Calculated properties

We ran RPBE ΔSCF on r2SCAN+rVV10 geometries on a surface Mo atom (bonded to 10 Mo, and to Si and Cl of the adsorbate; 0.1 Å above the adsorbate-free surface's top heavy atom; one of 3 alike) beside reacted SiHCl3 (split into SiH (on Mo) and 3 × Cl (on Mo)) on bare Mo(110) slab (coverage 0.89 per nm²) (remark: its lab check passed, but had no case like this; other products may be lower) and found that its Mo 3d5/2 core-level binding energy relative to EF (calibrated against one experimental peak) is 227.77 eV and its ΔBE(Mo 3d5/2) vs. the substrate peak is -0.12 eV.